When an O atom (bonded to 2 In and 1 Ga; 3.45 Å from the defect) at an O vacancy holding one H (charge +1; as H on metal; the missing O was bonded to 2 In and 1 Ga; nearest metals Ga at 2.0 Å, In at 2.1 Å, In at 2.7 Å, Ga at 3.0 Å and Zn at 3.3 Å) in amorphous InGaZnO4 of low density (5.53 g/cm³) is calculated with HSE06 on r²SCAN geometries (remark: such values missed their lab check; a learned potential made the glass), the quadrupole coupling C_Q of ¹⁷O is 5.39 MHz.